{"compound": "P-substituted beta-Ga2O3 (C2/m, Ga-site fraction 1.67%, dopant concentration 6.3×10²⁰ cm⁻³)", "system": "periodically repeated neutral dopants, site with 4 O neighbors and point symmetry m, r2SCAN lattice constants of the pristine host, no SOC", "method": "TASK on r2SCAN geometries", "remark": "not checked against measurements", "shift of the valence band edge on doping (aligned at the host's cores) [eV]": -0.021, "spectral weight kept by the valence band edge [%]": 93, "share of the valence band edge on P [%]": 0.0, "shift of the conduction band edge on doping (aligned at the host's cores) [eV]": -0.098, "spectral weight kept by the conduction band edge [%]": 99, "share of the conduction band edge on P [%]": 0.5}
{"compound": "α-Ge", "system": "zinc interstitial, at the measured lattice, charge +1, spin 1/2, about Td symmetry, nucleus: Ge with 4 Ge at 2.44 to 2.45 Å, 10.11 Å from the atom with the most spin, mean of 12 alike", "method": "r2SCAN on HSE06 geometries", "remark": "probably depends on the cell's size; the isotropic part lacks core polarization", "isotropic ⁷³Ge hyperfine coupling a [MHz]": -3.10, "axial ⁷³Ge hyperfine coupling b (A∥ = a + 2b) [MHz]": -0.13}
{"compound": "indium gallium oxide (amorphous, 1 In per 2 Ga)", "system": "In atom (with a share of the trapped electrons; neighbours O at 2.17 and 2.18 Å; nearest metal In at 3.08 Å; 2.49 Å from the defect) at an O vacancy holding one H (charge -1; as H on metal; the missing O was bonded to 2 In and 1 Ga; nearest metals Ga at 1.6 Å, In at 2.4 Å, In at 2.5 Å, Ga at 3.2 Å and Ga at 3.4 Å)", "method": "r2SCAN meta-GGA", "remark": "not checked against measurements; a learned potential made the glass; metals trap two of the electrons, and in HSE06 such forms are almost never as stable as charge +1; includes a lasting rearrangement of the glass; without the cell's charged background, about 0.2 eV higher per unit of positive charge; with the core hole its sign may differ", "initial-state In 1s binding-energy shift (relative to its element's mean in the defect-free film) [eV]": 0.23, "initial-state In 1s binding-energy shift (relative to the same atom without the defect) [eV]": 0.27}
{"compound": "TaSi2", "space_group": "P6222", "system": "O at a vacancy trap on the Ta sublattice", "method": "RPBE on rescaled r2SCAN geometries", "remark": "not checked against measurements", "log10 of the vacancies per host atom needed to trap half of the O (100 °C)": -24.3, "log10 of the vacancies per host atom needed to trap half of the O (400 °C)": -13.7, "log10 of the vacancies per host atom needed to trap half of the O (800 °C)": -8.8}
{"compound": "gas-phase conversion of SiH2Cl2 to SiH2ClOC(CH3)(O) via protonolysis by CH3C(O)OH with release of HCl", "method": "PBE0-D3(BJ)//ωB97X-D3(BJ)", "reaction enthalpy at 298 K [kJ/mol]": 7.8}
{"compound": "Si–Si bond breaking by F⁻ attack on SiH(SiH3)2-SiH3 in water (cluster model for Si)", "system": "6 additional explicit water molecules, 1 M etchant, direct pathway without adduct formation", "method": "ωB97M-V/SMD//B3LYP-D4", "remark": "this method missed its lab check; no saddle was found, so a constrained structure stands in for it", "Gibbs energy of the first transition state relative to the separated reactants (Si-F forms and Si-Si breaks, 25 °C) [kJ/mol]": 109.1}
{"compound": "the reaction Al(CH3)3F* → Al(CH3)3* + F* on Al/Ru-terminated RuAl(110)", "method": "harmonic transition-state theory on RPBE//rev-vdW-DF2", "remark": "only an estimate, as no saddle converged", "log10 of the backward rate constant in s⁻¹ (300 °C, per site at unit coverages)": 9.9}
{"compound": "elementary step CHCHCH* + * → CHCHC* + H* on Rh(100)", "method": "r2SCAN+rVV10//rev-vdW-DF2", "remark": "not checked against measurements", "reaction energy (each species adsorbed separately) [eV]": 0.18}
{"compound": "indium gallium oxide (amorphous, 1 In per 5 Ga)", "system": "O atom (bonded to 1 In and 2 Ga; to 2 In and 1 Ga without the defect; 3.59 Å from the defect) at interstitial H (charge -1; as a hydroxyl; nearest metals Ga at 2.5 Å, Ga at 2.6 Å, Ga at 2.8 Å, Ga at 3.0 Å and Ga at 3.2 Å)", "method": "r2SCAN meta-GGA", "remark": "such values missed their lab check; a learned potential made the glass; metals trap two of the electrons, and in HSE06 such forms are almost never as stable as charge +1; includes a lasting rearrangement of the glass", "quadrupole coupling C_Q of ¹⁷O [MHz]": 5.83, "field-gradient asymmetry η": 0.22}
{"compound": "a-In–Ga–Zn–O with cation ratio In:Ga:Zn = 3:2:1", "system": "O atom (bonded to 3 In; 3.54 Å from the defect) at interstitial H (charge -1; as H on metal; nearest metals Ga at 1.6 Å, Ga at 2.9 Å, In at 3.0 Å, Zn at 3.5 Å and Ga at 3.5 Å)", "method": "r2SCAN meta-GGA", "remark": "such values missed their lab check; a learned potential made the glass; usually not the lowest form at this charge", "quadrupole coupling C_Q of ¹⁷O [MHz]": 5.46, "field-gradient asymmetry η": 0.13}
{"compound": "regular Si-Si bond with added H and OH near the interface of Si4O5N2 on Si(001)", "system": "in the amorphous Si4O5N2, 0.1 Å away from interface 2", "method": "r2SCAN meta-GGA", "remark": "one site in one model; a lower state of another sort isn't counted; a lower structure may be missing; its depth differs with its charge; not checked against measurements", "binding energy (positive if bound) relative to a free H atom and a free OH radical (charge 0 before and after) [eV]": 5.69, "binding energy (positive if bound) relative to a free H atom and a free OH radical (Fermi level at the VBM of Si) [eV]": 5.69, "binding energy (positive if bound) relative to a free H atom and a free OH radical (Fermi level at mid-gap of Si) [eV]": 5.69, "binding energy (positive if bound) relative to a free H atom and a free OH radical (Fermi level at the CBM of Si) [eV]": 5.69}
{"compound": "perovskite SrTiO3 with 1 Ba for Sr and 1 Zr for Ti in 8 formula units", "system": "one quasi-random cell, stress-free, space group R3, pseudocubic axes a ≤ b ≤ c, single domain at 0 K and fixed strain", "method": "DFT (PBEsol)", "remark": "the same calculation in r2SCAN+rVV10 missed its lab check; the cell is polar, so this may be a frozen ferroelectric's response; omits the quantum motion that keeps real SrTiO3 non-polar", "lowest principal static permittivity": 60.5, "middle principal static permittivity": 95.1, "highest principal static permittivity": 95.1}
{"compound": "TaN", "space_group": "P-6m2", "system": "dissolved V, rich limits set by the pure elements or spontaneous vacancies, ignoring other compounds", "method": "PBEsol on r2SCAN geometries", "remark": "not checked against measurements", "equilibrium activation energy of diffusion as an interstitial, from its most stable site (Ta-rich) [eV]": 12.00, "equilibrium activation energy of diffusion as an interstitial, from its most stable site (N-rich) [eV]": 14.67}
{"compound": "clean (111) surface of iridium", "system": "O atom (in CO; bonded to C) of the adsorbed product of the step CCTBA → CO* + C11H10Co2O5* (CCTBA dissociates at its Co-C bond), coverage = 0.98/nm2", "method": "PBEsol ΔSCF on r2SCAN+rVV10 geometries", "remark": "its lab check passed, but had no case like this; the product may have lower forms", "core-level O 1s binding energy (from the Fermi level, calibrated to one measured line) [eV]": 530.20}
{"compound": "gaseous SiH(NH2)3", "system": "name: triaminosilane", "method": "binary-encounter-Bethe (BEB) theory on G0W0 levels//ωB97X-D3(BJ)", "remark": "not checked against measurements", "total electron-impact ionization cross section at 10 eV [Å²]": 0.0664, "total electron-impact ionization cross section at 12 eV [Å²]": 0.695, "total electron-impact ionization cross section at 15 eV [Å²]": 1.98, "total electron-impact ionization cross section at 20 eV [Å²]": 4.53, "total electron-impact ionization cross section at 30 eV [Å²]": 8.29, "total electron-impact ionization cross section at 50 eV [Å²]": 11.4}
{"compound": "N dangling bond (backed by three Ga) with added OH near the interface of Si3N4 on the polar faces of GaN", "system": "in the GaN, 1.0 Å away from interface 2 with Si3N4, nitrogen face (000-1)", "method": "r2SCAN meta-GGA", "remark": "one site in one model; shallow levels aren't counted; a lower structure may be missing; a nearby site is lower; a lower state of another sort isn't counted; its depth differs with its charge", "stable charge across the gap of GaN [e]": 0.00}
{"compound": "the gas-phase ligand exchange Co(CH2CHCH2)(CO)3 + Al(CH3)3 → Co(CH3)(CO)3 + Al(CH2CHCH2)(CH3)2", "method": "PBE0-D3(BJ) on a saddle from the learned potential OrbMol-v2", "remark": "not checked against measurements; DFT didn't confirm this saddle", "transition-state electronic energy relative to the separated reactants (singlet path, step 1 of 2) [kJ/mol]": 50.6}
{"compound": "a single Nb adatom on bare TaC(100)", "method": "RPBE", "remark": "the same calculation in r2SCAN+rVV10 missed its lab check on barriers", "hopping diffusion barrier in the easiest direction [eV]": 0.214}
{"compound": "4H-SiC", "space_group": "P63mc", "system": "B on C's site next to Sc on Si's site, in its lowest form at each charge", "method": "HSE06 hybrid DFT", "remark": "not checked against measurements", "change in formation energy at a hydrostatic volume change of -1.5% (charge -1, Fermi level at the valence band top) [meV]": 296, "change in formation energy at a hydrostatic volume change of +1.5% (charge -1, Fermi level at the valence band top) [meV]": -292, "change in formation energy at -2% biaxial strain in the (001) plane (charge -1, Fermi level at the valence band top) [meV]": 624, "change in formation energy at +2% biaxial strain in the (001) plane (charge -1, Fermi level at the valence band top) [meV]": -839, "change in formation energy at -1% strain under uniaxial stress along [100] in the most favourable orientation (charge -1, Fermi level at the valence band top) [meV]": 44, "change in formation energy at +1% strain under uniaxial stress along [100] in the most favourable orientation (charge -1, Fermi level at the valence band top) [meV]": -235}
{"compound": "Si dangling bond bonded to two Si atoms and one Ge atom near the interface of a HfO2/SiO2 gate stack on strained Si0.75Ge0.25(001), Si0.75Ge0.25 at the in-plane lattice constant of Si", "system": "0.4 Å into the Si0.75Ge0.25 from interface 1, the upper (001) face of Si0.75Ge0.25 against SiO2, total charge 0, reaction: Si-H + H2O → Si-OH + H2", "method": "HSE06 + transition-state theory with a kT/h prefactor", "remark": "one path at one site in one model; the molecule starts bonded to another atom; not checked against measurements", "log10 of the zero-point-corrected forward rate per second (at 125 °C)": -23.4, "log10 of the zero-point-corrected forward rate per second (at 400 °C)": -8.3}
{"compound": "post-reaction complex of the ligand exchange GaH(C2H5)2 + BH3 → GaH2(C2H5) + BH2CH2CH3 in the gas phase", "system": "S = 0", "method": "r2SCAN-D4//ωB97X-D3(BJ)", "remark": "not checked against measurements", "enthalpy at 298 K relative to the separated reactants [kJ/mol]": -164.1}
{"compound": "a-In–Ga–Zn–O with cation ratio In:Ga:Zn = 2:1:3", "system": "Ga atom (bonded to 4 O; 3.38 Å from the defect) at an O vacancy (charge 0; the missing O was bonded to 2 In and 1 Zn; nearest metals In at 2.0 Å, Zn at 2.3 Å, In at 2.6 Å, Zn at 2.6 Å and In at 3.0 Å)", "method": "LAK on r2SCAN geometries", "remark": "such values missed their lab check; a learned potential made the glass; it may ionize in a larger cell", "quadrupole coupling C_Q of ⁷¹Ga [MHz]": 18.8}
{"compound": "H2O2 adsorbate on a hydroxylated monoclinic HfO2(001) surface with a bridging OH coverage of 7.6 per nm²", "system": "non-dissociative adsorption, θ = 0.95 nm⁻²", "method": "r2SCAN+rVV10", "net Bader charge on the adsorbate [e]": -0.01, "vacuum level shift on adsorption [eV]": -0.17}
{"compound": "the aqueous cleavage of the Si-N bond of SiF3-NHSiH3 (a cluster model of silicon nitride) by HF", "system": "2 further explicit waters, etchant at 1 mol/L, associative path", "method": "ωB97M-V/C-PCM//B3LYP-D4", "remark": "this method missed its lab check; rough, as its top isn't a saddle; ωB97M-V's Si-N barriers are far below those from measured etch rates", "Gibbs energy barrier at 25 °C (largest rise from the reactants or any minimum reached first) [kJ/mol]": 46.5, "log10 of the Eyring rate per bond in s⁻¹ (25 °C, 1 mol/L of etchant)": 4.6}
{"compound": "gallium zinc oxide (amorphous, 5 Ga per 1 Zn)", "system": "Zn atom (neighbours O at 1.88, 1.95, 2.00 and 2.07 Å; nearest metal Ga at 2.98 Å; 2.33 Å from the defect) at interstitial H (charge +1; as a hydroxyl; nearest metals Ga at 2.3 Å, Zn at 2.3 Å, Ga at 2.6 Å, Ga at 2.7 Å and Ga at 2.8 Å)", "method": "HSE06 ΔSCF on r2SCAN geometries", "remark": "not checked against measurements; a learned potential made the glass; includes a lasting rearrangement of the glass; without the cell's charged background, about 0.2 eV higher per unit of positive charge", "core-level Zn 2p binding-energy shift (relative to its element's mean in the defect-free film) [eV]": -0.03}
{"compound": "m-ZrO2 (space group P21/c) with uncompensated oxygen vacancies at 3.12% of oxygen sites", "system": "Zr32O62 cell, energetically most favorable orientation of this phase when held to the polar phase's (111) plane at 0% equibiaxial strain", "method": "DFT (PBEsol)", "remark": "not checked against measurements; the monoclinic phase is strongly distorted", "longest edge of the pseudocubic cell [Å]": 5.372}
{"compound": "beta-Ga2O3", "system": "calcium–germanium complex (Ca_Ga–Ge_Ga), charge +1, spin 1/2, on the Ga site with 4 O at a mean 1.84 Å and the Ga site with 6 O at a mean 2.00 Å, about C1 symmetry, nucleus: Ge with 4 O at 1.73 to 1.77 Å, part of the defect, 4.85 Å from the atom with the most spin", "method": "DD-PBE0 on HSE06 geometries", "quadrupole coupling eQVzz/h of ⁷³Ge [MHz]": -29.3, "net spin on the atom (in its Voronoi cell) [electrons]": 0.000}
{"compound": "elementary step cyclo[C(CHC)CHCHCHCH]_ads → cyclo[C(CHC)CCHCHCH]_ads + H_ads at the Al-terminated Ni2Al3(10-11) surface", "method": "harmonic transition-state theory on RPBE//rev-vdW-DF2", "log10 of the forward rate constant in s⁻¹ (200 °C)": 0.7, "log10 of the forward rate constant in s⁻¹ (300 °C)": 3.0, "log10 of the forward rate constant in s⁻¹ (400 °C)": 4.5, "log10 of the backward rate constant in s⁻¹ (300 °C, per site at unit coverages)": 3.3}
{"compound": "antipolar orthorhombic (Pbca) Hf0.5Zr0.5O2 doped with 6.25 cat.% Mg, charge-compensated by oxygen vacancies on 3.12% of the O sites", "system": "in-plane lattice fixed to the polar phase's (111) plane at -2% biaxial strain, most stable orientation of this phase, one Hf15Zr15Mg2O62 special quasirandom structure", "method": "DFT-LDA", "remark": "not checked against measurements", "energy relative to the polar Pca21 film [meV per formula unit]": -17.3}
{"compound": "reaction of the OH⁻ anion with AlCl2(H2O)–NH2 (model compound for AlN) that cleaves the Al–N linkage in water", "system": "reactants plus 3 explicit H2O, etchant conc. 1 M, hydrolysis route", "method": "B3LYP-D4/C-PCM", "remark": "this method missed its lab check; the metal has fewer neighbors than in many solids, so may react far more easily than its film; the metal may hold too few waters; ωB97M-V's barriers on metals are below measured ones", "Gibbs energy rise at 25 °C (between the two points that set ωB97M-V's barrier) [kJ/mol]": 30.0}
{"compound": "ZrSiO4", "space_group": "I41/amd", "system": "La on Zr's site next to a vacancy of O, charge 0, spin 1/2, about Cs symmetry, nucleus: La with 7 O at 2.31 to 2.45 Å, part of the defect, 3.62 Å from the atom with the most spin", "method": "PBEsol on HSE06 geometries", "remark": "this charge is never the stable one; the isotropic part lacks core polarization", "isotropic ¹³⁹La hyperfine coupling a [MHz]": 102, "axial ¹³⁹La hyperfine coupling b (A∥ = a + 2b) [MHz]": 26.1}
{"compound": "free-standing 2H-WS2 monolayer with an adsorbed Re atom", "method": "rev-vdW-DF2", "remark": "the same atoms are lower as another defect; such values missed their lab check", "transition level above valence band (+1/0) [eV]": 0.05, "transition level below conduction band (+1/0) [eV]": 1.82, "transition level relative to the vacuum level (+1/0) [eV]": -5.88, "transition level above valence band (0/-1) [eV]": 1.41, "transition level below conduction band (0/-1) [eV]": 0.46, "transition level relative to the vacuum level (0/-1) [eV]": -4.52}